First-principles data

Mg2PCl (space group R3m, rhombohedral) was studied in HSE06@PBE, where its calculated smallest direct gap equals 1.064 eV.
Pb2SnTiO6 (space group Amm2, orthorhombic) (under biaxial strain of +1% in the (001) plane) was studied in PBE, where its calculated smallest direct gap equals 2.246 eV.